* gaseous triphenylbismuth (BiPh3), C atom (bonded to 2 C and Bi; one of 3 alike), isolated-molecule calculation: r2SCAN ΔSCF on r2SCAN+rVV10 geometries (remark: its lab check passed, but lacked some of these elements) C 1s ionization potential (IP, relative to vacuum, aligned to one experimental line) 289.23 eV, C 1s core-level shift with respect to C bound to 4 H atoms in gaseous CH4 -1.61 eV, C 1s initial-state shift vs. C bound to 4 H in CH4(g) 0.80 eV, final-state component ΔE_final of the C 1s shift from C bonded to 4 H in CH4 gas -2.41 eV
* OH-terminated amorphous SiO2 (4.1 OH nm⁻²), C atom (in a molecule with no bond to the surface; bonded to H, 2 C and Hf; one of 5 alike) of intact adsorbed HfCp(NMe2)3, at a coverage of 0.69/nm²: HSE06 ΔSCF on r2SCAN+rVV10 geometries (remark: its lab check passed, but had no case like this; one small patch, and a learned potential made the glass; the surface is metastable, as it has a lower form; at best metastable, as a reacted form is lower) C 1s binding energy (referenced to the vacuum level of the adsorbate-free surface, calibrated to one measured line) 290.69 eV
* Ir(111) surface with a 1/4 ML (2×2) oxygen overlayer in fcc hollow sites, C atom (bonded to 3 H and C; one of 2 alike) of intact adsorbed acetylacetone (enol), at a coverage of 0.98/nm²: r2SCAN ΔSCF on r2SCAN+rVV10 geometries (remark: its lab check passed, but had no case like this; a bond of the surface opens) C 1s core-level binding energy relative to EF (calibrated against one experimental peak) 284.11 eV
* bare Mo(110), C atom (in C4H10AlO; bonded to 3 H and C; 2.8 Å above the adsorbate-free surface's top heavy atom) of reacted AlMe2(OiPr) (split into C4H10AlO (on Mo) and CH3 (on Mo)), coverage 0.89 per nm²: RPBE ΔSCF on r2SCAN+rVV10 geometries (remark: its lab check passed, but had no case like this; other products may be lower) C 1s core-level binding energy relative to EF (calibrated against one experimental peak) 284.76 eV
* clean RuAl(110) surface, C atom (bonded to 3 H and Si; one of 2 alike) of intact adsorbed SiMe2(NMe2)2, at a coverage of 1.00/nm²: RPBE ΔSCF on r2SCAN+rVV10 geometries (remark: its lab check passed, but had no case like this; the hole is probably overscreened in this small cell) C 1s core-level binding energy relative to EF (calibrated against one experimental peak) 284.53 eV
* ruthenium (0001) bearing a complete H adlayer in the fcc positions, C atom (in C6H19N2Si, which has no bond to the surface; bonded to 3 H and Si; C-Si 1.87 Å) of reacted SiMe2(NMe2)2 (turned into C6H19N2Si (with H from the slab, with no bond to the surface)), at a coverage of 0.99/nm²: RPBE ΔSCF on r2SCAN+rVV10 geometries (remark: its lab check passed, but had no case like this; other products may be lower; a charge-transfer final state, so the main line may lie higher) C 1s core-level binding energy relative to EF (calibrated against one experimental peak) 286.12 eV
* gaseous tris(acetylacetonato)iridium (Ir(acac)3), C atom (bonded to O and 2 C; one of 6 alike), isolated-molecule calculation: HSE06 ΔSCF on r2SCAN+rVV10 geometries (remark: its lab check passed, but lacked some of these elements) C 1s ionization potential (IP, relative to vacuum, aligned to one experimental line) 291.82 eV, C 1s core-level shift with respect to C bound to 4 H atoms in gaseous CH4 0.98 eV
* gaseous bis(N,N'-diisopropylacetamidinato)magnesium (Mg(iPr-amd)2), C atom (bonded to 3 H and C; C-C 1.51 Å; one of 2 alike), isolated-molecule calculation: PBEsol ΔSCF on r2SCAN+rVV10 geometries (remark: its lab check passed, but lacked some of these elements) C 1s ionization potential (IP, relative to vacuum, aligned to one experimental line) 290.46 eV, C 1s core-level shift with respect to C bound to 4 H atoms in gaseous CH4 -0.38 eV
* gaseous benzotriazole, C atom (bonded to H and 2 C; C-C 1.38 to 1.40 Å), isolated-molecule calculation: RPBE ΔSCF on r2SCAN+rVV10 geometries C 1s ionization potential (IP, relative to vacuum, aligned to one experimental line) 290.45 eV, C 1s core-level shift with respect to C bound to 4 H atoms in gaseous CH4 -0.39 eV
* clean W(110), C atom (in CH3O2S; bonded to 3 H and S) of reacted MeSO3H (split into CH3O2S (on W) and OH (on W)), at a coverage of 0.88/nm²: r2SCAN ΔSCF on r2SCAN+rVV10 geometries (remark: its lab check passed, but had no case like this; other products may be lower) C 1s core-level binding energy relative to EF (calibrated against one experimental peak) 285.17 eV
* Si(100)-(2×1), with one H on each dimer atom, C atom (in C2H4O2; bonded to 2 O and C, and to Si of the surface) of reacted acetic acid (inserted into a surface Si-Si bond), coverage 0.85 per nm²: r2SCAN ΔSCF on r2SCAN+rVV10 geometries (remark: other products may be lower) C 1s binding energy (referenced to the vacuum level of the adsorbate-free surface, calibrated to one measured line) 291.98 eV
* clean AlN(10-10) surface, C atom (bonded to H and 2 C; one of 5 alike) of intact adsorbed MgCp2, at a coverage of 1.08/nm²: HSE06 ΔSCF on r2SCAN+rVV10 geometries (remark: its lab check passed, but had no case like this; partly dissociated, with a bond stretched by over 18%) C 1s binding energy (referenced to the vacuum level of the adsorbate-free surface, calibrated to one measured line) 289.55 eV
* bare Si0.5Ge0.5(100) in the p(2×2) buckled-dimer reconstruction, C atom (bonded to 3 H and O) of intact adsorbed MeOH, at a coverage of 0.82/nm²: HSE06 ΔSCF on r2SCAN+rVV10 geometries (remark: one random arrangement of the alloy; less sure, as electrons probably drifted into a level that the hole pulls down) C 1s binding energy (referenced to the vacuum level of the adsorbate-free surface, calibrated to one measured line) 292.14 eV
* clean NiSi(010) (Pnma setting, b the shortest axis), C atom (bonded to 3 H and C; 3.0 Å above the adsorbate-free surface's top heavy atom; one of 2 alike) of intact adsorbed AlEt3, at a coverage of 0.89/nm²: RPBE ΔSCF on r2SCAN+rVV10 geometries (remark: its lab check passed, but had no case like this; the thin slab distorts; the surface is metastable, as it has a lower form; at best metastable, as a reacted form is lower) C 1s core-level binding energy relative to EF (calibrated against one experimental peak) 284.18 eV
* gaseous tetraethyltin (SnEt4), C atom (bonded to 3 H and C; one of 4 alike), isolated-molecule calculation: r2SCAN ΔSCF on r2SCAN+rVV10 geometries C 1s ionization potential (IP, relative to vacuum, aligned to one experimental line) 290.35 eV, C 1s core-level shift with respect to C bound to 4 H atoms in gaseous CH4 -0.49 eV, C 1s initial-state shift vs. C bound to 4 H in CH4(g) 0.31 eV, final-state component ΔE_final of the C 1s shift from C bonded to 4 H in CH4 gas -0.80 eV
* clean TiN(100) surface, C atom (in C4F5; bonded to C and 2 F; one of 2 alike) of reacted hexafluorobutadiene (split into C4F5 (on Ti) and F (on Ti)), at a coverage of 0.86/nm²: PBEsol ΔSCF on r2SCAN+rVV10 geometries (remark: its lab check passed, but had no case like this; other products may be lower) C 1s core-level binding energy relative to EF (calibrated against one experimental peak) 288.25 eV